Within GFN1-xTB (tight binding), TiMo2TaS8 (space group Pmm2) is found to have a density of states within about 0.4 eV of the Fermi energy of 0.702 states/eV per atom.
SnPbGe₂Si₂ (space group #1) was studied in vdW-DF-C09, where its density of states within about 0.4 eV of the Fermi energy equals 0.217 states/eV per atom and its energy of mixing ΔE_mix (reference states: SnGeSi and PbGeSi, both in space group Ima2) equals 15.62 meV/atom.
Within PBE, a neutral N-on-C antisite in NbMoCN (space group P3m1) (36-atom cell) is found to have a density of states within about 0.4 eV of the Fermi energy of 0.355 states/eV per atom.
ordered W₀.₈Mo₀.₂N (space group #187) was studied in rev-vdW-DF2, where its density of states within about 0.4 eV of the Fermi energy equals 0.548 states/eV per atom.
Within r2SCAN, a neutral Zr-on-Al antisite in Zr2AlC MAX phase (space group P63/mmc) (32-atom cell) is found to have a density of states within about 0.4 eV of the Fermi energy of 0.448 states/eV per atom.
Within PBE, Hf₂ZrTiSi₄ (space group #6) ((001) biaxial strain ε∥ = +4.5%, ordered-cell indexing) is found to have a density of states within about 0.4 eV of the Fermi energy of 0.336 states/eV per atom.
Within GFN1-xTB (tight binding), NbW₂MoS₈ (space group #25) is found to have a density of states within about 0.4 eV of the Fermi energy of 0.327 states/eV per atom.
Sc replacing vanadium (next to 3 Se and 3 Te) in V₂S₂SeTe (space group #156) (x_Sc = 12.5%) was studied in PBE+D3(BJ), where its density of states within about 0.4 eV of the Fermi energy equals 0.628 states/eV per atom, its spin polarization P close to the Fermi level equals -5.08 %, its total magnetic moment per cell equals 6.428 Bohr magnetons and its max. atomic spin moment ms equals 1.018 Bohr magnetons.
Bi replacing Te (site 2 of 5) in Ge₂InSbTe₅ (space group #156) (x_Bi = 20%) was studied in LDA, where its density of states within about 0.4 eV of the Fermi energy equals 0.415 states/eV per atom.
Within PBE, the neutral B self-interstitial in RuB2-type osmium diboride (periodic cell with 24 atoms) is found to have a density of states within about 0.4 eV of the Fermi energy of 0.234 states/eV per atom.
A neutral missing Se atom (next to 3 Ta) in VTaSe₄ (space group #187) (periodic cell with 24 atoms) was studied in PBE+D3(BJ), where its density of states within about 0.4 eV of the Fermi energy equals 0.416 states/eV per atom, its spin polarization P close to the Fermi level equals -17.93 %, its total magnetic moment per cell equals 3.586 Bohr magnetons and its max. atomic spin moment ms equals 0.893 Bohr magnetons.
Within PBEsol, Ru₂Si (space group #62) is found to have a density of states within about 0.4 eV of the Fermi energy of 0.777 states/eV per atom.
Neutral antisite Zr on the Ti sublattice in HfZrTiN₃ (space group #156) (+1.5% biaxial strain in the (0001) plane, 24-atom supercell) was studied in LDA, where its density of states within about 0.4 eV of the Fermi energy equals 0.328 states/eV per atom.
Within PBE, C15 ZrZn₂ (remark: doubtful) is found to have a density of states within about 0.4 eV of the Fermi energy of 0.932 states/eV per atom.
The neutral Ga self-interstitial in Hf₅Ga₃ (space group #193) (periodic cell with 32 atoms) was studied in PBE (remark: doubtful: the average over energy may be far from the value at the Fermi level itself, and can even change the other way), where its density of states within about 0.4 eV of the Fermi energy equals 0.742 states/eV per atom.
Se3S (space group Im-3m) was studied in rev-vdW-DF2, where its density of states within about 0.4 eV of the Fermi energy equals 0.527 states/eV per atom, its isotropic shear modulus μ (Hill approximation) equals 18.34 GPa, its Young's modulus (Voigt–Reuss–Hill average) equals 50.91 GPa and its Voigt-Reuss-Hill Poisson ratio ν_VRH equals 0.388.
A neutral Pd-on-Cu antisite in B2 PdCu (space group Pm-3m) (32-atom cell) was studied in r2SCAN (remark: doubtful), where its density of states within about 0.4 eV of the Fermi energy equals 0.634 states/eV per atom.
Within PBE, body-centered tetragonal indium is found to have a density of states within about 0.4 eV of the Fermi energy of 0.465 states/eV per atom.
Within revPBE, a neutral missing N atom in rocksalt zirconium nitride (periodic cell with 32 atoms) is found to have a density of states within about 0.4 eV of the Fermi energy of 0.346 states/eV per atom.
A neutral Cr-on-W antisite (next to 1 C and 4 N) in W2Cr2CN (space group P4mm) (24-atom cell) was studied in PBE, where its density of states within about 0.4 eV of the Fermi energy equals 0.507 states/eV per atom, its spin polarization P close to the Fermi level equals 5.67 %, its total magnetic moment per cell equals 1.475 Bohr magnetons and its max. atomic spin moment ms equals 2.067 Bohr magnetons.
Within PBEsol, niobium indium carbide MAX phase (space group #194) is found to have a density of states within about 0.4 eV of the Fermi energy of 0.435 states/eV per atom.
Within r²SCAN+rVV10, hexagonal niobium disilicide is found to have a density of states within about 0.4 eV of the Fermi energy of 0.311 states/eV per atom.
NbWMo₂Se₈ (space group #187) was studied in optB88-vdW, where its density of states within about 0.4 eV of the Fermi energy equals 0.239 states/eV per atom.
Within PBE+D3(BJ), a neutral missing Cu atom in CuSn₃O₄ (space group #25) (periodic cell with 32 atoms) is found to have a density of states within about 0.4 eV of the Fermi energy of 0.245 states/eV per atom.
A neutral missing Si atom (site 4 of 5) in GeSi₅C₅Sn (space group #156) (periodic cell with 36 atoms) was studied in PBE, where its density of states within about 0.4 eV of the Fermi energy equals 0.220 states/eV per atom.
Within PBEsol, Pb substituting for As in ThCr2Si2-type BaRh2As2 (space group I4/mmm) (1 in 10) is found to have a density of states within about 0.4 eV of the Fermi energy of 0.621 states/eV per atom.
Within r2SCAN, TiPt₃Si₄ (space group #6) is found to have a density of states within about 0.4 eV of the Fermi energy of 0.459 states/eV per atom.
A neutral missing Pt atom in L10 PdPt (periodic cell with 32 atoms) was studied in r2SCAN (remark: doubtful), where its density of states within about 0.4 eV of the Fermi energy equals 1.498 states/eV per atom.
Within PBE, Ga replacing Sn (site 3 of 5) in ordered Sn₀.₅Ge₀.₄Si₀.₁ (space group #8) (sublattice concentration 1/15) is found to have a density of states within about 0.4 eV of the Fermi energy of 0.103 states/eV per atom.
A neutral missing vanadium atom in CV₂ (space group #164) (periodic cell with 27 atoms) was studied in rev-vdW-DF2, where its density of states within about 0.4 eV of the Fermi energy equals 0.683 states/eV per atom.
Within SCAN, neutral antisite Sn on the Si sublattice (site 1 of 4) in Sn₂Si₄C₃Ge₃ (space group #156) (periodic cell with 36 atoms) is found to have a density of states within about 0.4 eV of the Fermi energy of 0.105 states/eV per atom.
Within PBE+U, Ti₂CN (space group #12) is found to have a density of states within about 0.4 eV of the Fermi energy of 0.291 states/eV per atom.